[HSE06] Ag1 Al1 Co1 Ti1 (space group I-4m2): calculated band gap = 0.0 eV
[r2SCAN] Se2 Te2 Y3 (space group C2/m): volume = 30 Å³/atom